Simulation summary

compound & symmetry & method & electron–phonon coupling constant times mean square phonon energy in r2SCAN [meV²] & ω$_{log}$ (r2SCAN) [meV] \\
\hline
Ca$_4$Rh$_3$H$_{12}$ & Im$\bar{3}$m & r2SCAN & 2012 & 63.8 \\
HfZrCu & P4/nmm & r2SCAN & 75 & 11.8 \\